Simulation summary

## monoclinic LiCoP3O9 (space group P21), element: Li
r2SCAN+U results
average lithium binding energy E_b: 5.61 eV/atom
V_avg for 100% Li extraction: 5.61 V
ΔV/V_0 on Li insertion (V_0 = volume of the Li-free host): 1.1 %
energy of the fully Li-extracted structure relative to competing phases: 56 meV/atom
average voltage for full Li extraction: 5.61 V